Computed values

Li2TlAsBr6 in R-3 by MACE-MPA-0 (machine-learned potential) (remark: without LO-TO splitting) -> top optical phonon 282 cm⁻¹
Ag-Cu compound AgCu in #166 by r2SCAN+SOC -> density of states within about 0.2 eV of the Fermi level 0.275 states/eV per atom, mean Fermi velocity 12.76 10⁵ m/s
CO$_{2}$ in #167 by r2SCAN+D3(BJ) -> lowest optical phonon at the zone centre (negative if imaginary) 23.22 cm⁻¹
Hf$_{4}$SiGe$_{3}$ in #6 by PET-OMat-S (machine-learned potential) -> energy of formation -0.67 eV per atom